| Formula | Case | Functional | Remark | Result |
|---|---|---|---|---|
| the reaction CH2CCHC* → CH2CCC* + H* on Ni/Si-terminated NiSi(111) | - | optB88-vdW//rev-vdW-DF2 | not checked against measurements | reaction energy relative to isolated adsorbed species, without coadsorbate interactions -0.20 eV |
| a-InGaZnO₄ (cooling rate 270 K/ps) | Zn atom (bonded to 4 O; 3.88 Å from the defect) at an O vacancy holding two H (charge +2; as one H on metal and a hydroxyl; the missing O was bonded to 2 In, 1 Ga and 1 Zn; nearest metals Ga at 1.7 Å, Zn at 2.2 Å, In at 2.3 Å, In at 2.3 Å and In at 3.7 Å) | HSE06 on r²SCAN geometries | such values missed their lab check; a learned potential made the glass | electric quadrupole interaction constant C_Q(⁶⁷Zn) 27.1 MHz |
| amorphous In2O3 | In atom (bonded to 5 O; 3.55 Å from the defect) at interstitial H (charge -1; as a hydroxyl; nearest metals In at 2.6 Å, In at 2.7 Å, In at 2.8 Å, In at 2.9 Å and In at 2.9 Å) | r²SCAN | not checked against measurements; a learned potential made the glass; it may ionize in a larger cell; metals trap two of the electrons, and in HSE06 such forms are almost never as stable as charge +1; includes a lasting rearrangement of the glass; without the cell's charged background, about 0.2 eV higher per unit of positive charge; with the core hole its sign may differ | In 1s binding energy shift in the initial-state approximation, relative to the In mean in the pristine film 0.15 eV; In 1s binding energy shift without final-state effects, relative to the same atom in the absence of the defect -0.10 eV |
| Ru(0001), with a full layer of H in fcc hollows | N atom (bonded to 2 C and Zr; one of 3 alike) of intact adsorbed Zr(NMe2)4, coverage 0.99 per nm² | r²SCAN ΔSCF on r²SCAN+rVV10 geometries | not checked against measurements; partly dissociated, with a bond stretched by over 18%; a bond of the surface opens; the hole is probably overscreened in this small cell; a charge-transfer final state, so the main line may lie higher | N 1s core-level shift with respect to N bound to 2 C and Zr in gaseous TDMAZ after adding the adsorbate-free surface's work function -0.31 eV; final-state (screening) part of the N 1s shift (relative to N bonded to 2 C and Zr in gaseous Zr(NMe2)4, after adding the adsorbate-free surface's work function) -1.63 eV |